Calculated properties

1. tetragonal-phase (P4mm) PbTiO<sub>3</sub> (001) capacitor with a SrO-ended SrRuO<sub>3</sub>(001) lower electrode and a Pt(001) upper electrode, shorted, 17 cation planes thick, ending in TiO2, cubic perovskite SrRuO3 and fcc Pt strained to fit the film, abrupt single-domain model, polarized away from the top interface, reached by spontaneous reversal from the opposite polarity, at the interface that the polarization points away from: r2SCAN+rVV10 (remark: not checked against measurements; the film reconstructed here) areal density of contacts between oxygen in the film and platinum in the electrode 13.3 per nm², minimum distance between O in the film and Pt in the electrode 2.09 Å, mean contact distance d(O_film–Pt_electrode) 2.09 Å, areal density of contacts between titanium in the film and platinum in the electrode 26.6 per nm², minimum distance between Ti in the film and Pt in the electrode 3.01 Å, mean contact distance d(Ti_film–Pt_electrode) 3.01 Å